compound & system & theory & remark & initial-state O 1s binding-energy shift (relative to its element's mean in the defect-free film) [eV] & initial-state O 1s binding-energy shift (relative to the same atom without the defect) [eV] \\
\hline
low-density amorphous structure of InGaZnO4 at 4.75 grams per cubic centimetre & O atom (bonded to 2 Ga and 1 Zn; 3.92 Å from the defect) at interstitial H (charge +1; as a hydroxyl; nearest metals Zn at 2.4 Å, Zn at 2.4 Å, Ga at 2.7 Å, In at 2.9 Å and Zn at 3.4 Å) & DFT-r2SCAN & not checked against measurements; a learned potential made the glass; without the cell's charged background, about 0.2 eV higher per unit of positive charge; with the core hole its sign may differ & 0.09 & 0.07 \\